DFT results

| formula | space group | method | result |
|---|---|---|---|
| CaAl2SiO6 | Cc | HISS | computed maximum gap around the Fermi energy 7.761 eV; computed occupied-unoccupied gap 7.761 eV |
| Sn₂Ge₈S₂Te₇Se | Pm | PET-OMat-S (machine-learned potential) | V/N 27.5 A^3/atom |
| Fe₁₂Ga₂SiGe | I4/mmm | DFT (PBEsol) | ρ 8.484 g/cm^3; average nearest-neighbor distance 2.411 Å; lattice parameter a 5.626 Å; c 11.26 Å; average bond length from Si to its 8 closest atoms 2.389 Å; average bond length from Ge to its 8 closest atoms 2.442 Å |
| LaCu₄Al₈ | C2/m | HSE06 hybrid DFT | D(E) averaged from about 0.4 eV below to about 0.4 eV above EF 0.225 states/eV per atom |